Calculations on BaNi4Ga2 (P4_2/mnm) with DFT-r2SCAN yield a number of 4p electrons per gallium atom in filled states of 2.6 and an occupied Ga 4p band center relative to the Fermi level of -2.87 eV.
With DFT-r2SCAN, we obtain for MgNiAl4 (Pmma) a B0 of 93 GPa.
With DFT-r2SCAN, we obtain for LaMgCd2 (Fm-3m) an avg. Bader vol. (La) of 24.4 Å3, an avg. Bader vol. (Mg) of 9.3 Å3 and an avg. Bader vol. (Cd) of 34.2 Å3.
Calculations on MnZrV2O6 (P1) with r2SCAN+U shifted to the HSE06 gap yield a n(589 nm) at 54° from c of 2.26, a refractive index at 589 nm for light polarized at 8° to a of 2.36 and a principal refractive index at 589 nm (45° from b) of 2.51.
Calculations on La4Zn3Si (P4/mmm) with DFT-r2SCAN yield an absorption cross section per unit volume of a small sphere in water from 400 to 700 nm of 18 μm²/μm³ and an absorption cross section per unit volume of a small sphere in water from 700 to 1350 nm of 5.1 μm²/μm³.
Calculations on LiReO4 (P-1) with DFT-r2SCAN yield a G-modulus of 16.9 GPa, a modulus of elasticity in tension of 42.5 GPa, a Poisson's ratio σ of 0.26, a mass per unit volume of 4.95 g/cm^3, a bulk modulus of 28.2 GPa and a universal anisotropic index of 0.34. In the lab, it shows a density of 4.81 g/cm³.
Calculations on MnS2 (C2/m) with r2SCAN+rVV10 yield a valence-band density-of-states effective mass of 1.0 m_0, an effective density of states at the valence band edge at room temperature of 2.5e+19 cm⁻³ and an energy separation to the next valence band of the same spin of 0.02 eV.
With r2SCAN+rVV10, we obtain for CsNa2Au3Sb2 (R-3m) an effective mass of conduction electrons within the a–b plane of 0.16 m_0 and a c-axis electron effective mass of 0.29 m_0.
Calculations on Np2H2SeS (P-3m1) with DFT-r2SCAN yield a magnitude of the Np spin magnetic moment with spin-orbit coupling of 3.14 μ_B.
Calculations on C4H7N3O2S (P2/c) with r2SCAN+rVV10 yield an average C Bader charge of 0.84 e, an average H Bader charge of 0.45 e, an average O Bader charge of -1.27 e, an average N Bader charge of -1.29 e and an average S Bader charge of -0.07 e.
Calculations on V5RhPd4 (P4/mmm) with DFT-r2SCAN yield an average V Bader charge of 0.97 e, an average Rh Bader charge of -1.07 e and an average Pd Bader charge of -0.94 e.
Calculations on Ni5S4 (I-42m) with DFT-r2SCAN yield a bulk modulus of 118 GPa.